At the PET-OMAD-S+D3(BJ) (machine-learned potential) level, 1T-S$_{2}$Sn (+0.8% (0001) biaxial strain) shows a strain energy E$_{s}$ of 1.183 meV/atom and an average of the two in-plane principal stresses (tension taken as positive) of 1.113 GPa.
According to DFT (PBE), calcium tin oxide (Ca$_{2}$SnO$_{4}$) [Pbam, no. 55] ([001] axis strained uniaxially by -1.5%) has a strain energy E$_{s}$ of 1.902 meV/atom and a uniaxial stress σ (positive in tension) of -3.047 GPa.
At the PET-OMat-S (machine-learned potential) level, gold mercury lead phosphide (AuHgPbP$_{2}$) [Cm, no. 8] ([001] axis strained uniaxially by -2.4%) shows a strain energy E$_{s}$ of 1.329 meV/atom and a uniaxial stress σ (positive in tension) of -0.735 GPa.
According to DFT (PBE), Ba2BiTaO6 [Pmm2] (+3% biaxial strain in the (001) plane) has a strain energy E$_{s}$ of 7.058 meV/atom and an average of the two in-plane principal stresses (tension taken as positive) of 2.007 GPa.
At the PET-OMAD-S (machine-learned potential) level, aluminum indium nitride (Al$_{5}$InN$_{6}$) [P31m, no. 157] (+3% (0001) biaxial strain) shows a strain energy E$_{s}$ of 23.60 meV/atom and an average of the two in-plane principal stresses (tension taken as positive) of 10.64 GPa.
According to DFT (PBEsol), Pt2NiCu3 [Cm] (-2% biaxial strain in the (001) plane) has a strain energy E$_{s}$ of 13.41 meV/atom and an average of the two in-plane principal stresses (tension taken as positive) of -8.769 GPa.
At the DFT (PBEsol) level, chalcopyrite BCuS$_{2}$ (+0.5% (001) biaxial strain) shows a strain energy E$_{s}$ of 0.239 meV/atom.
According to PBE+U, strontium lead titanium oxide (SrPbTi$_{2}$O$_{6}$) [Imm2, no. 44] ([001] axis strained uniaxially by +1.5%) (remark: doubtful: it includes the strain energy of another functional's geometry) has a strain energy E$_{s}$ of 4.310 meV/atom.